{"formula": "perovskite SrHfO3 with 6 Ca for Sr in 8 formula units", "case": "one quasi-random cell, stress-free, space group P21/m, pseudocubic axes a ≤ b ≤ c", "xc": "PBEsol on r²SCAN+rVV10 geometries", "remark": "not checked against measurements", "a-axis Born effective charge averaged over the Hf atoms [e]": 5.60, "average Z*bb(Hf) [e]": 5.61, "average Born effective charge of Hf along the c axis [e]": 5.68, "a-axis Born effective charge averaged over the O atoms [e]": -2.66, "average Z*bb(O) [e]": -2.69, "average Born effective charge of O along the c axis [e]": -2.72}